crystal, symmetry, system, method, remark, result
4H-silicon carbide, "P63mc, #186", "phosphorus–vacancy defect pair (PSi–VC), 4H polytype, charge 0, spin 1/2, on the quasi-cubic site of C and the quasi-cubic site of Si, about Cs symmetry, nucleus: Si with 3 C at 1.89 Å, with the most spin", HSE06, the isotropic part lacks core polarization, ²⁹Si A-tensor principal component of least magnitude -397 MHz; intermediate-magnitude principal value of the ²⁹Si hyperfine tensor -398 MHz; silicon-29 hyperfine interaction along the principal axis of strongest coupling -546 MHz
the reaction CH2NH2* → CH2NH* + H* on Co(0001), -, -, optB88-vdW//rev-vdW-DF2, the same calculation in rev-vdW-DF2 missed its lab check, activation energy (E_a) relative to the adsorbed reactant state 1.10 eV
adsorbate-free Si(001)-(2x1), -, "band of the symmetric Si-H stretch of SiH2 bonded to two Si (one mode per cell) at the reacting site after the step SiH2(g) → SiH2* (at the two atoms of one dimer (bare Si and bare Si)), 2.4 nm² supercell", PBEsol, not checked against measurements; the product may have lower forms, IR intensity per cell from the dynamic dipole normal to the surface 29 km/mol
gaseous AlCl3, -, name: aluminium trichloride, B2GP-PLYP-D3(BJ)//ωB97X-D3(BJ), not checked against measurements, E(neutral) − E(anion) with both at the neutral equilibrium geometry 0.09 eV; adiabatic electron affinity 1.32 eV; VDE (anion) 2.58 eV
Sc4Ir7Ge6, "Im-3m, #229", r2SCAN-optimized geometry, PBEsol, -, ρλ at constant λ 24.6 ×10⁻¹⁶ Ω m²
SiH2Cl2 + AlH3 → SiH3Cl + AlH2Cl (gas-phase ligand exchange), -, -, PW6B95-D3(BJ)//ωB97X-D3(BJ), not checked against measurements, enthalpy change from reactants to products at 298 K -69.7 kJ/mol
"(2,4-dimethylpentadienyl)(ethylcyclopentadienyl)ruthenium adsorbed on amorphous Al2O3 with 7.2 OH per nm²", -, "non-dissociative adsorption, θ = 0.90 nm⁻²", HSE06-D3//r2SCAN+rVV10, "not checked against measurements; one small patch, and a learned potential made the glass; the surface is metastable, as it has a lower form", adsorption energy E_ads (negative = exothermic) -1.41 eV
low-cristobalite SiO2 (101) facet terminated by single silanols at 4.9/nm², -, "C atom (in C9H23HfN2O; bonded to 3 H and N; 3.9 Å above the adsorbate-free surface's top heavy atom) of the adsorbed product of the step O-Hf(NEtMe)3* + iPrOH → O-Hf(NEtMe)2(OiPr)* + HNEtMe (earlier: Hf(NEtMe)4 binds at O-H and loses NEtMe as HNEtMe), adsorption density 0.61 nm⁻²", HSE06 ΔSCF on r2SCAN+rVV10 geometries, not checked against measurements; the product may have lower forms, carbon 1s core-level shift (CLS) from the C site with 3 H and one N as nearest neighbours in an isolated Hf(NEtMe)4 molecule -0.13 eV
(1 1 -2 11)/(1 1 -2 11) symmetric tilt interface with common [1-100] axis between two grains of hcp Ru, -, -, r2SCAN, not checked against measurements, interfacial work of separation 4.34 J m-2
amorphous In-Zn oxide (In:Zn = 1:3), -, "O atom (neighbours Zn at 1.94 Å (which has 4 O), Zn at 2.02 Å (5 O), Zn at 2.03 Å (4 O), Zn at 2.07 Å (4 O)), defect-free, quenched sample 2", LAK ΔSCF on r2SCAN geometries, not checked against measurements; a learned potential made the glass, core-electron binding energy shift ΔCEBE of O 1s from the O mean in the defect-free film 0.39 eV
amorphous HfO2 surface bearing 6.7 OH groups per nm², -, "reaction O-H* + Hf(NMe2)4 → O-Hf(NMe2)3* + HNMe2 (Hf(NMe2)4 = tetrakis(dimethylamido)hafnium) at a full inhibitor layer of benzenethiol (bound by PhSH + OH* → C6H5S* + H2O; 4.2 per nm²), less one molecule per cell,, surface cell area 1.19 nm², p = 10 Pa", transition-state theory on ωB97M-V//r2SCAN+rVV10, "not checked against measurements; a surface atom is drawn up, over an unknown barrier; from a constrained structure, not a true saddle; one patch of a glass that a learned potential made; with estimated vibrations", log10(k/s⁻¹) from the adsorbed state at 250 °C -5.8
"indium zinc oxide (amorphous, 1 In per 2 Zn)", -, "O atom (bonded to 3 In and 1 Zn; 3.39 Å from the defect) at an O vacancy holding two H (charge 0; as two H on metals; the missing O was bonded to 4 In; nearest metals In at 2.3 Å, In at 2.6 Å, In at 2.6 Å, In at 2.8 Å and Zn at 3.0 Å)", LAK on r2SCAN geometries, such values missed their lab check; a learned potential made the glass, ¹⁷O quadrupolar coupling constant C_Q 2.12 MHz